Task: estimate the HSE06 result for TiSnO4 [I41md].
Answer: mass per unit volume 5.700 g cm⁻³, mean nearest-neighbor separation 1.965 Å, unit-cell parameter a 6.603 Å, lattice parameter c 6.162 Å, average distance from Sn to its 6 nearest neighbors 2.051 Å and average distance from Ti to its 6 nearest neighbors 1.970 Å

Q: What does r2SCAN give for a substitutional Mg impurity at the Cr site in rocksalt chromium nitride [Fm-3m, No. 225] (1 in 16) (remark: not the ground state; doubtful)?
A: The total magnetic moment per cell is 43.46 μ_B.

Task: estimate the PBEsol result for the (1 1 0) face of cubic Sc2RuIr [Fm-3m, No. 225] (4.5 Å film).
Answer: surface energy per unit area 2.10 J/m²

Q: What does rVV10 give for monoclinic VPt2SSe5 [Cm, No. 8]?
A: The enthalpy of formation is -0.44 eV atom⁻¹.

Task: estimate the HISS+SOC result for the (10-10) surface of ScPtNiGa [P63mc] (7.2 Å film).
Answer: density of states within about 0.2 eV of the Fermi energy 0.441 states/eV per atom

Task: estimate the r2SCAN+rVV10 result for a two-dimensional crystal of monoclinic HfZrTiS6 [Cm, No. 8] (1 layer).
Answer: IP 6.51 eV

Task: estimate the r2SCAN result for the (1 0 1) face of tetragonal Sr2Ag [I4/mcm, No. 140] (10.5 Å film).
Answer: mean nearest-neighbor separation 3.170 Å, distance between the top and bottom atomic planes of the slab 8.841 Å and separation of the closest pair of atoms 2.960 Å

Q: What does SG4 give for a substitutional Sb impurity at the Mo site in orthorhombic molybdenum diphosphide (MoP2) [Cmc2_1, No. 36] (1 in 12) (remark: doubtful: it includes the strain energy of another functional's geometry)?
A: The substitution energy E_sub is 5.17 eV.

Q: What does r2SCAN give for rhombohedral Sn2Si7C [R3m, No. 160]?
A: The density of states within about 0.4 eV of the Fermi energy is 0.105 states/eV per atom.

Q: What does r2SCAN give for a (10-10) thin film of Y3PtZn3Si2 (about 12 Å thick (on the ordered crystal's own axes))?
A: The calculated energy band gap is 0.00 eV.

Task: estimate the DSH result for InAl3P2As2 [Amm2].
Answer: calculated energy band gap 1.73 eV

Q: What does vdW-DF3-opt2 give for the (11-20) surface of Mo2GaB [P63/mmc] (7.7 Å film)?
A: The calculated energy band gap is 0.00 eV.

Task: estimate the HISS result for the (11-20) surface of V4InC2As [P-6m2] (7.6 Å film).
Answer: work function Φ 4.03 eV

Q: What does HSE06 give for a substitutional Bi impurity at the Sc site in hexagonal Sc2AsSe [P6_3/mmc, No. 194] (6.25% Bi)?
A: The density of states within about 0.4 eV of the Fermi energy is 0.361 states/eV per atom.

Q: What does PET-OMat-S (machine-learned potential) give for La2CoSi2 [C2/m]?
A: The enthalpy of formation is -0.64 eV atom⁻¹.

Task: estimate the BLYP result for the (1 0 0) face of tetragonal BaSr3Pd [I4mm, No. 107] (12.1 Å film) (remark: doubtful: it includes the strain energy of another functional's geometry).
Answer: surface energy per unit area 0.39 J/m²

Q: What does HSE06 give for the (001) surface of CoCu2Al4 [C2/m] (8.0 Å film)?
A: The density of states within about 0.2 eV of the Fermi energy is 0.316 states/eV per atom.

Task: estimate the HSE06 result for cubic Pd3Te4 [Fd-3m, No. 227].
Answer: density of states within about 0.4 eV of the Fermi energy 0.439 states/eV per atom

Q: What does r2SCAN give for tetragonal LiCu2TaSe4 [P-42m, No. 111]?
A: The unit-cell parameter a is 5.660 Å and the lattice parameter c is 6.254 Å.

Task: estimate the r2SCAN result for the (1 0 0) face of orthorhombic In2GaAs3 [Cmc2_1, No. 36] (8.2 Å film).
Answer: calculated energy band gap 1.49 eV

Q: What does rev-vdW-DF2 give for the (1 0 0) face of tetragonal MgCe2Cu2 [P4/mbm, No. 127] (3.9 Å film)?
A: The magnetization M is 0.46 μ_B/atom.

Task: estimate the PBEsol result for a (10-11) thin film of Fe3Ga2 (about 8 Å thick, with Ru for the outermost Fe).
Answer: work function Φ 4.66 eV

Task: estimate the r2SCAN result for a two-dimensional crystal of arsenic triselenide (As2Se3).
Answer: electron affinity 4.42 eV

Task: estimate the r2SCAN result for a substitutional Cd impurity at the Fe site in rhombohedral MgFeC2O6 [R-3, No. 148] (1 in 4).
Answer: density of states within about 0.4 eV of the Fermi energy 0.022 states/eV per atom, spin polarisation in the vicinity of the Fermi level -100 %, total magnetic moment per cell 12 μ_B and largest single-site spin moment (m_max) 3.598 μ_B

Q: What does HSE06 give for a substitutional F impurity at the O site (2-fold site) in orthorhombic rubidium iodate (RbIO3) [Pmn2_1, No. 31] (1 in 24)?
A: The unit-cell parameter a is 6.423 Å, the lattice parameter b is 4.652 Å, the lattice parameter c is 6.494 Å, the average distance from the dopant site to its nearest neighbor is 2.481 Å and the relative change in mean atomic volume is 1.003 %.

Task: estimate the r2SCAN+rVV10 result for K4NaAt5 [R-3m].
Answer: volume per atom 44.0 Å^3/atom

Task: estimate the PBEsol result for Fe4Ni3Pt3Cu2 [I4/mmm].
Answer: magnetization M 1.09 μ_B/atom

Q: What does r2SCAN give for a substitutional Zr impurity at the Ti site in orthorhombic WTiC2 [Pmm2, No. 25] (1 in 8)?
A: The density of states within about 0.4 eV of the Fermi energy is 0.663 states/eV per atom.

Q: What does N12 give for monoclinic Pd7Sn8 [P2/m, No. 10]?
A: The density of states within about 0.4 eV of the Fermi energy is 0.391 states/eV per atom.

Q: What does r2SCAN give for Co2SiGe3 [Pn-3m]?
A: The mass per unit volume is 7.170 g cm⁻³, the mean nearest-neighbor separation is 2.392 Å, the unit-cell parameter a is 5.524 Å, the average distance from Si to its 4 nearest neighbors is 2.392 Å and the average distance from Ge to its 4 nearest neighbors is 2.392 Å.

Task: estimate the optPBE-vdW result for a neutral Pt vacancy (site 1 of 5) in Y3Pt12Ga [P4/mmm] (32-atom cell).
Answer: density of states within about 0.4 eV of the Fermi energy 0.608 states/eV per atom

Task: estimate the r2SCAN+rVV10 result for a neutral O vacancy (site 4 of 14) in α-yttrium disilicate (44-atom cell, from the pure elements) (remark: doubtful: it includes the strain energy of another functional's geometry).
Answer: defect formation energy 6.36 eV